Simulation summary

Crystal  Space group  System  Functional  Combined contribution of all niobium atoms to the net spin magnetisation [electrons]  Combined contribution of all oxygen atoms to the net spin magnetisation [electrons]  Combined contribution of all tin atoms to the net spin magnetisation [electrons]  Combined contribution of all zinc atoms to the net spin magnetisation [electrons]
rutile tin dioxide  P4₂/mnm  Zn_{Sn}–Nb_{Sn}, 0 charge state, S = 1/2, symmetry close to Cs  DD-PBE0 on HSE06 geometries  0.00  1.02  -0.01  0.00